crystal, symmetry, case, method, remark, result
N on O's site with added H near the interface of amorphous Al2O3 on β-Ga2O3(-201), -, "β-Ga2O3, d = 3.3 Å from interface 1", DFT (r2SCAN), one site in one model; shallow levels aren't counted; the passivant doesn't stay bonded at the defect; a charge that is stable in HSE06 wasn't tried in r2SCAN, stable charge with the Fermi level at the VBM of β-Ga2O3 3 e; stable charge with the Fermi level at the CBM of β-Ga2O3 0.00 e
"initially bare Ir(100), after adsorbing 0.9 S per nm²", -, 1.18 nm² cell, r²SCAN+rVV10, from a provisional projection, mean ICOHP of the intact back bonds to Ir before the modification (surface Ir bonded to 1 S of the added atoms) -1.62 eV; mean ICOHP of the intact back bonds to Ir after the modification (surface Ir bonded to 1 S of the added atoms) -1.47 eV
bare hexagonal La2O3(0001) surface, -, "F atom (in F5Mo; bonded to Mo, and to 2 La of the surface; F-Mo 2.07 Å, F-surface La 2.70 to 2.71 Å) of reacted MoF6 (split into F5MoO (with O from the slab, on La) and F (on La)), adsorbed at a surface density of 0.83 × 10¹⁴ per cm²", r²SCAN on r²SCAN+rVV10 geometries, "other products may be lower; a little less sure, as it converged slowly", "Bader charge of F (with the core hole, counting its charge) -0.03 e; adsorbate's gain of Bader electrons with the core hole (which overstates the charge transfer) 0.30"
GeAsSe, Pnna, "interstitial Cl, in the growth that favours it most, with chemical potentials relative to the elements of -1.36 eV for Cl", r²SCAN+rVV10 with HSE06 band edges, a lower state may be missing; not converged with the cell's size; not checked against measurements, formation energy with Fermi level at valence band top (charge -2) 5.74 eV
amorphous In-Zn mixed oxide with a molar In-to-Zn ratio of 1:1, -, "O atom (bonded to 1 In and 3 Zn at 1.95 to 2.13 Å), defect-free, melt-quenched sample 7", HSE06 on r²SCAN geometries, such values missed their lab check; a learned potential made the glass, quadrupole coupling C_Q of ¹⁷O 2.36 MHz
bare C54-phase TiSi2(001), -, "C atom (bonded to 2 Si and 3 Ti of the surface) of reacted CF (split into C (on Si and Ti) and F (on Ti)), adsorbed at a surface density of 0.64 × 10¹⁴ per cm²", RPBE ΔSCF on r²SCAN+rVV10 geometries, "not checked against measurements; the thin slab distorts; the surface is metastable, as it has a lower form; other products may be lower", "core-level C 1s binding-energy shift (relative to C bonded to 4 H in gaseous CH4, after adding the adsorbate-free surface's work function) -4.46 eV"
non-crystalline In–Ga–Zn oxide with [In]:[Ga]:[Zn] = 2:1:3, -, "O atom (bonded to 2 In and 1 Ga; 2.80 Å from the defect) at an O vacancy holding two H (charge +2; as one H on metal and a hydroxyl; the missing O was bonded to 2 In and 2 Zn; nearest metals In at 2.1 Å, In at 2.2 Å, Zn at 2.6 Å, Zn at 3.1 Å and Zn at 3.2 Å)", HSE06 on r²SCAN geometries, such values missed their lab check; a learned potential made the glass, quadrupole coupling C_Q of ¹⁷O 3.90 MHz
hydroxylated monoclinic HfO2(-111) with terminal and bridging OH densities of 2.3 and 2.3 nm⁻² respectively, -, "loss peak (mostly the O-H stretch of OH bonded to two Hf) in the infrared difference spectrum (after less before, reacting groups only, field normal to the surface, 20 cm-1 line width) of the step O-H* + HfCp2Cl2 → O-Hf(C5H5)2Cl* + HCl, supercell cross-section 1.3 nm²", r²SCAN+rVV10, "such values missed their lab check in r2SCAN+rVV10; other bonds also changed, which the equation doesn't show; the product may have lower forms", harmonic wavenumber 3762 cm-1
hydrogen-covered silicon (001)-2×1 surface containing nonrebonded SB steps, -, "reaction SnH4(g) + H* → SnH3* + H2(g) (exchange with a surface group; the molecule's Sn atom gives one of its own H atoms to the leaving group, and takes the surface's) at a surface Si atom at a step's edge, periodic surface cell, 4.73 nm²", ωB97M-V//r²SCAN+rVV10 with a CCSD(T) cluster correction, not checked against measurements, "activation barrier (from the adsorbed state) 2.12 eV; transition-state energy (relative to the separated reactants) 1.82 eV; reverse barrier (from the adsorbed products) 2.27 eV; overall barrier (largest rise from any state to a later one, desorption included) 2.12 eV"
AlN, -, "defect pair of magnesium on the aluminum site and gallium on the aluminum site, charge 0, spin 1/2, about Cs symmetry, nucleus: Ga with 4 N at 1.92 to 1.96 Å, part of the defect, 1.96 Å from the atom with the most spin", PBEsol on HSE06 geometries, the isotropic part lacks core polarization, isotropic ⁶⁹Ga hyperfine coupling a -59.7 MHz; axial ⁶⁹Ga hyperfine coupling b (A∥ = a + 2b) 3.21 MHz
Cd-Te bond breaking by OH⁻(aq) in CdTe modeled as a Cd(OH)(H2O)2-TeH cluster, -, "3 additional explicit water molecules, 1 M etchant, hydrolysis", r²SCAN-D4/SMD//B3LYP-D4, this method missed its lab check; a structure keeps a stray imaginary mode; includes the metal's uptake of water; the metal may hold too few waters, "Gibbs energy of the reactant complex relative to the separated reactants (25 °C) -27.9 kJ/mol; Gibbs energy of the transition state relative to the separated reactants (Cd-Te breaks, 25 °C) 32.4 kJ/mol; Gibbs energy of the product complex relative to the separated reactants (25 °C) 28.2 kJ/mol"
non-crystalline In–Ga–Zn oxide with [In]:[Ga]:[Zn] = 1:4:1, -, "O atom (of a hydroxyl; neighbours Zn at 2.01 Å (which has 4 O), In at 2.27 Å (5 O), In at 2.62 Å (7 O); H at 0.970 Å; 0.97 Å from the defect) at interstitial H (charge +1; as a hydroxyl; nearest metals Zn at 2.4 Å, In at 2.7 Å, In at 2.8 Å, Zn at 2.9 Å and Ga at 3.2 Å)", LAK with a full core hole on r²SCAN geometries, such values missed their lab check; a learned potential made the glass, shift of the onset of the O K-edge absorption (relative to the same atom without the defect) 1.76 eV; shift of the centroid of the O K-edge absorption (relative to the same atom without the defect) 0.80 eV
Ge(111) with one H on each top Ge atom, -, "etch step I2(g) → I (on its neighbour I) + I (on the site's own Ge), with the surface's Ge-I parted (the first reaction of I2 near the Ge-Ge back bond of (*Ge)GeI3; once the site has reacted with 2 HI), 1.25 nm^2 surface supercell", RPBE//r²SCAN+rVV10, r2SCAN+rVV10 missed its lab check on barriers; another bond may react more easily, activation barrier (from the adsorbed state) 0.43 eV; transition-state energy (relative to the separated reactants) 0.44 eV; reverse barrier 0.45 eV
reaction SiH2Cl2* → SiH2Cl* + Cl* on Si-terminated PtSi(011) (axes b < a < c) precovered with 6.3 Cl per nm², -, cell cross-section 1.58 nm^2, optB88-vdW//rev-vdW-DF2, "the same calculation in rev-vdW-DF2 missed its lab check on clean surfaces' barriers; the barrier may be too high, as the path starts above the reactants' lowest state; the surface itself rearranges; the layer rearranges into a higher form than its reference, and a lower one may exist", energy of the transition state relative to the gas-phase reactant 1.92 eV
dissociation of adsorbed SiBr3I into adsorbed SiBr2I and Br on Mo/Si-terminated tetragonal MoSi2(110), -, -, harmonic transition-state theory on rev-vdW-DF2, "this method missed its lab check on barriers; the barrier may be too low, as DFT didn't follow the whole path", "log10 of the forward rate constant in s⁻¹ (200 °C) 9.1; log10 of the forward rate constant in s⁻¹ (300 °C) 9.6; log10 of the forward rate constant in s⁻¹ (400 °C) 10.0; log10 of the backward rate constant in s⁻¹ (300 °C, per site at unit coverages) 3.1; log10 of the reaction probability per collision from the gas (300 °C) 0.0"
bare TiN(100), -, "intact adsorbed C2H2, coverage 0.86 per nm²", r²SCAN on r²SCAN+rVV10 geometries, -, work function with the adsorbate 3.37 eV